We ran SCAN on a sheet of InGaS2 (two layers, parallel, S over Ga) (remark: doubtful) and found that its ionisation energy is 5.88 eV. We ran HSEsol on a sheet of BiSbS3 (two layers, turned 180°, S over S) (remark: doubtful) and found that its ionisation energy is 6.52 eV. When an atomically thin sheet of MoTe<sub>2</sub> (bilayer, one layer rotated by 180°, Te directly above Te) is calculated with PBE, the ionisation energy is 4.82 eV. We ran HSE06 on an atomically thin sheet of InS (untwisted bilayer, S facing a hollow of the other layer) and found that its ionisation energy is 6.59 eV. We ran PBEsol+D3 on an atomically thin sheet of BiSbSe<sub>3</sub> (bilayer, parallel stacking, Se above subsurface Se) (remark: doubtful) and found that its ionisation energy is 5.49 eV. We ran PBE+D3(BJ) on an atomically thin sheet of Bi<sub>2</sub>Te<sub>3</sub> (bilayer, parallel stacking, Te above subsurface Te) and found that its ionisation energy is 4.95 eV. When an atomically thin sheet of SbBiSeTe<sub>2</sub> is calculated with HSE06 (remark: doubtful), the ionisation energy is 5.37 eV. When an atomically thin sheet of GaSe (two monolayers stacked with a 180° twist, selenium above gallium) is calculated with HSE06@PBE, the ionisation energy is 5.88 eV. When an atomically thin sheet of PtSSe (parallel bilayer, Se-on-Se stacking) is calculated with LDA (remark: doubtful), the ionisation energy is 5.87 eV. We ran LDA on an atomically thin sheet of PtO<sub>2</sub> (bilayer, 180° twist, O above subsurface O) and found that its ionisation energy is 6.97 eV. When an atomically thin sheet of WSeTe is calculated with HSE06@PBE (remark: doubtful), the ionisation energy is 4.77 eV. When an atomically thin sheet of WSSe (untwisted bilayer, S facing a hollow of the other layer) is calculated with HSE06 (remark: doubtful), the ionisation energy is 4.68 eV.